[MS-B86bl] intermetallic TaPt7 (Fm-3m, No. 225): computed band gap = 0.00 eV